First-principles data

HSE06 on r²SCAN geometries predicts that an O atom (bonded to 2 In and 1 Ga at 1.92 to 2.13 Å) in amorphous InGaZnO4 (cooled at 270 K/ps) (defect-free, quenched sample 7) (remark: such values missed their lab check; a learned potential made the glass) has a quadrupole coupling C_Q of ¹⁷O of 5.84 MHz.